Calculated properties

According to HSE06 hybrid DFT, Ca4Mg2CoRh3 [C2] (remark: doubtful) has an enthalpy of mixing ΔH_mix from the Immm end members Ca2MgRh2 and Ca2MgCo2 of -40.48 meV per atom.
At the GGA-PBEsol level, Ca2MgCoRh [C2/c] (remark: doubtful: the cell and its end members may not have kept one structure) shows an enthalpy of mixing ΔH_mix from the Immm end members Ca2MgRh2 and Ca2MgCo2 of -3.641 meV per atom.